compound; symmetry; system; functional; remark; result
GaSbNP; P3m1; -; DFT (PBEsol); -; volume 18.7 Å³ per atom
GaSb2O4Br; P4/mmm; on the lattice of InSb2O4Br; TASK; -; "onset of strong absorption (10 per μm) 3.798 eV; reflectance at 589 nm 15.99 %; refractive index at 589 nm 2.332; extinction coefficient at 589 nm 0.000; refractive index at 193 nm 2.973; extinction coefficient at 193 nm 1.907"
CaCu2SiS4; I-42m; -; SevenNet-0 (machine-learned potential); without LO-TO splitting; highest zone-center phonon frequency 467 cm⁻¹
ScGeSbSe4; R3m; -; r²SCAN+rVV10; without LO-TO splitting; highest zone-center phonon frequency 281 cm⁻¹